PBEsol run on Ge6 Si5 Sn1 (Cm, No. 8) finished: theoretical smallest direct gap = 0.382 eV